Calculated properties

Formula, System, Method, Remark, "Relative energy referenced to the average of the two adjacent charge states (if positive, not stable at any Fermi level) [eV]"
low-density a-InGaZnO4 model with ρ = 5.53 g·cm⁻³, "O vacancy holding one H (charge 0; as H on metal; the missing O was bonded to 4 In; nearest metals In at 2.2 Å, In at 2.3 Å, In at 2.6 Å, In at 2.7 Å and Ga at 3.6 Å)", HSE06 hybrid DFT, not checked against measurements; a learned potential made the glass, 0.65